Calculated properties

An O atom (bonded to 2 In and 1 Ga at 1.85 to 2.22 Å) in InGaZnO₄ with an amorphous structure (pristine, quenched model 8) was studied in HSE06 on r²SCAN geometries (remark: such values missed their lab check; a learned potential made the glass), where its ¹⁷O C_Q equals 5.36 MHz.